Calculated properties

Formula & Symmetry & System & Method & Remark & Result \\
\hline
SrAlB$_2$O$_6$ & R$\bar{3}$, #148 & external pressure of 6 GPa & DFT (r2SCAN) & - & cell volume per atom 10 A^3/atom \\
ZnAuI3 & C2/m & - & HSEsol & doubtful: the cell's symmetry or starting geometry may have kept it from a lower structure & strong-absorption edge at α = 10 × 10⁴ cm⁻¹ 2.474 eV; R at 589 nm 20.26 %; refractive index n (λ = 589 nm) 2.620; extinction coefficient k at 589 nm 0.195; refractive index n (λ = 193 nm) 2.354; extinction coefficient k at 193 nm 1.349 \\
CsRbP2O5 & P1 & - & DFT-PBEsol & - & cell volume per atom 21 A^3/atom \\
bismuth oxysulphide & Pnnm, #58 & external pressure of 3 GPa & hybrid DFT (HSE06) & doubtful: the cell's symmetry or starting geometry may have kept it from a lower structure & theoretical electronic band gap 1.6 eV \\
CuAgCs2Te2 & P-6m2 & - & SevenNet-0 (machine-learned potential) & - & bulk modulus 19 GPa \\
BaCuSO & Pmmm, #47 & uniaxial [001] strain of +1.5% & r²SCAN+D3(BJ)-ATM & - & cell volume per atom 20 A^3/atom \\
Hf$_2$PtS$_6$ & P$\bar{3}$m1, #164 & - & PET-OMat-S+D3(BJ) (machine-learned potential) & - & bulk modulus 46 GPa \\
AlCoNiCu & Pmmm, #47 & - & SevenNet-0 (machine-learned potential) & doubtful: it relaxed to a cell whose proportions differ from the given one's by over 8% & bulk modulus 158 GPa \\
Hf$_3$Se$_4$Te$_2$ & C2/m, #12 & external pressure of 1 GPa & r²SCAN+D3(BJ) & - & lattice parameter along the a axis 14.41 Å; cell length b 3.801 Å; c-axis lattice parameter 9.021 Å; density 7.739 g/cm³; nearest-neighbor distance averaged over all atoms 2.700 Å; smallest first-neighbour distance of tellurium 2.861 Å \\
MnCo$_3$ & P$\bar{6}$m2, #187 & - & PET-OMat-S (machine-learned potential) & - & elastic modulus C$_{44}$ 91.59 GPa; VRH Poisson's ratio 0.010; isotropic aggregate V$_P$ 4.859 km/s; isotropic aggregate V$_S$ 3.419 km/s; Θ$_D$ (elastic) 501.9 K \\
Hf$_2$TiRu & P4/mmm, #123 & +1.5% (001) biaxial strain & OFR2 & doubtful & E$_{strain}$ 5.657 meV per atom \\
AgNi$_8$In$_3$ & R3m, #160 & external pressure of 2.5 GPa & DFT (r2SCAN) & - & theoretical electronic band gap 0.0 eV \\